| compound | symmetry | method | result |
|---|---|---|---|
| wurtzite MgSe | P6_3mc | GGA-PBEsol | cell volume per atom 26.1 A^3/atom |
| half-Heusler TiCoAs | F-43m | GGA-PBEsol | Poisson's ratio ν_H in the Hill approximation 0.272; longitudinal sound velocity v_l (polycrystalline) 6.609 km s⁻¹; transverse sound velocity v_t of the polycrystalline aggregate 3.699 km s⁻¹; elastic Debye temperature θ_D 506.8 K |